First-principles data

[r2SCAN+rVV10] O2(ads) on surface-fluorinated monoclinic-phase ZrO2(-111) with 18.0 F per 100 Å², molecular adsorbate, areal density 0.75 nm⁻² (remark: the surface is metastable, as it has a lower form): E_def,surf = 0.01 eV, adsorbate contribution to the deformation energy = 0.00 eV, adsorbate-surface interaction energy E_int at the adsorbed geometry = -0.20 eV, adsorption energy contribution from nonlocal vdW correlation = -0.13 eV, zero-point vibrational energy difference upon adsorption = 0.02 eV, maximum adsorbate vibrational wavenumber (harmonic approximation) = 1619 cm⁻¹
[r2SCAN+rVV10] one Pt atom on a free-standing 1H-MoSe2 monolayer with an Se tetravacancy, two adjacent sites vacant in both the top and bottom faces, at the first-order saddle point of the penetration path: energy cost of deforming the sheet = 0.54 eV
[HSE06 on r2SCAN geometries] amorphous multicomponent oxide with In, Ga and Zn cations in a mole ratio of 5:1:3, O atom (bonded to 3 In and 1 Ga; to 2 In, 1 Ga and 1 Zn without the defect; 2.91 Å from the defect) at interstitial H (charge -1; as a hydroxyl; nearest metals Zn at 2.4 Å, In at 2.6 Å, Zn at 2.6 Å, In at 2.7 Å and Zn at 2.9 Å) (remark: such values missed their lab check; a learned potential made the glass; it may ionize in a larger cell; metals trap two of the electrons, and in HSE06 such forms are almost never as stable as charge +1; includes a lasting rearrangement of the glass): C_Q(¹⁷O) = 3.40 MHz
[r2SCAN + T-matrix and Boltzmann transport] GaInO4Zn (R3m), P on the Zn site, modeled as ordered, 1 x 10^20 defects per cm^3 of charge +3, ignoring phonon scattering by free carriers, mean over all directions (remark: this method missed its lab check on dopants that give free carriers; the defect's scattering is probably a little low; the real, disordered material conducts heat much less well): lattice thermal conductivity at room temperature with a boundary scattering length of 20 nm = 4.26 W/m·K, lattice thermal conductivity at room temperature with a boundary scattering length of 100 nm = 6.64 W/m·K, lattice thermal conductivity at room temperature with a boundary scattering length of 1000 nm = 10.9 W/m·K
[DFT (LDA)] wurtzite ZnO with 8.33% Be on the cation sublattice, zero stress, one Zn44Be4O48 special quasirandom structure (SQS), single-domain (remark: not checked against measurements): e33 = 1.27 C m⁻², e31 = -0.67 C m⁻², e15 = -0.52 C m⁻², effective thin-film piezoelectric coefficient e31,f = -1.30 C m⁻²
[LDA on r2SCAN geometries] CdS (P6_3mc), intrinsic I1 fault on the (0001) plane, 3% compressive strain normal to the plane, including the work done against the constant normal stress (remark: not checked against measurements): planar fault energy = 2.8 mJ/m²
[rev-vdW-DF2//r2SCAN+rVV10] initially bare α-quartz SiO2(0001), closed by siloxane bridges, after replacing 2.8 O per nm² by 2 Cl each, 1.44 nm² cell (remark: a rebuilt layer, which a real surface needn't reach): change in the vacuum level from the unmodified surface, with potentials aligned deep in the slab = 0.03 eV
[r2SCAN-D4//ωB97X-D3(BJ)] the gas-phase dissociative ionization e⁻ + GaMeF → GaMe⁺ + F + 2 e⁻ (remark: not checked against measurements): reaction threshold energy from thermochemistry at 0 K = 11.97 eV
[r2SCAN+rVV10 with HSE06 band edges] alpha-GeTe (R3m), Nb on Ge's site (remark: this method missed its lab check): lower limit of the stable charge states = 0.00 e
[ωB97M-V//ωB97X-D3(BJ)] the gas-phase dissociation ZrCl4(py)⁻ → ZrCl4⁻ + pyridine, py: pyridine (remark: not checked against measurements): dissociation energy at 0 K = 0.74 eV
[r2SCAN-D4//ωB97X-D3(BJ)] gas-phase dissociative electron attachment e⁻ + Mg(NMe2)(OH) → Mg(OH) + NMe2⁻ (remark: not checked against measurements): reaction threshold energy from thermochemistry at 0 K = 2.14 eV
[optB88-vdW//rev-vdW-DF2] surface reaction CCN* → C2* + N* on the Al-terminated γ-TiAl(110) surface (remark: not checked against measurements): reaction energy at infinite separation of the adsorbed species = -0.96 eV